Computed values

PBEsol on r2SCAN geometries run on Rh_Mo substitutional defect in amorphous Mo₂C, arithmetic mean over sites (remark: not checked against measurements; a learned potential made the glass; sites were chosen for an easy hop of the host's atom) finished: binding energy to a neighboring Mo vacancy (positive = attractive) = 0.22 eV, migration energy for exchange with a neighbouring Mo vacancy = 0.68 eV, ΔE_a vs Mo self-diffusion, vacancy hop (barrier difference − binding) = -0.34 eV